Calculated properties

Compound, System, Method, Remark, Mean chain tilt from the substrate normal [degrees]
bare Mo(110), "ordered monolayer of the alcohol C12H26O (R-OH → RO* + ½ H2, R = dodecyl), 4.09 molecules per nm², 2 per cell", rev-vdW-DF2, this kind of calculation missed its lab check; such tilts were far too large, 44
bare m-HfO₂(001) surface, "ordered monolayer of the phosphonic acid C10H6F17O3P (R-PO(OH)2 → RPO3H* + H*, R = 1H,1H,2H,2H-perfluorodecyl, H* on a surface anion), molecules packed at 2.53 per nm², 2 to a cell", rev-vdW-DF2, "this kind of calculation missed its lab check; such tilts were far too large; protons moved, so the layer isn't quite the equation's product; includes a rearrangement of the surface", 50.5
unmodified copper (111), "ordered monolayer of the sulfonic acid C18H38O3S (R-SO3H → RSO3* + ½ H2, R = octadecyl), molecules packed at 5.21 per nm², 2 to a cell", rev-vdW-DF2, this kind of calculation missed its lab check; such tilts were far too large, 29
unmodified tungsten (110), "ordered monolayer of the phosphonic acid C6H7O3P (R-PO(OH)2 → RPO3H* + ½ H2, R = phenyl), molecules packed at 4.72 per nm², 2 to a cell", rev-vdW-DF2, this kind of calculation missed its lab check; such tilts were far too large, 4.5
bare (0001)-oriented α-Al₂O₃ substrate, "ordered monolayer of the amine C6H7N (R-NH2 → RNH2*, R = phenyl), molecules packed at 5.11 per nm², 2 to a cell", rev-vdW-DF2, this kind of calculation missed its lab check; such tilts were far too large, 38.5
bare (111)-oriented Cu₂O surface, "ordered monolayer of the phosphonic acid C12H24F3O3P (R-PO(OH)2 → RPO3H* + H*, R = 12,12,12-trifluorododecyl, H* on a surface anion), molecules packed at 2.15 per nm², 2 to a cell", rev-vdW-DF2, "this kind of calculation missed its lab check; such tilts were far too large; a non-stoichiometric surface may be more stable; a proton has passed between the heads, so the equation gives their average form; includes a rearrangement of the surface", 67.5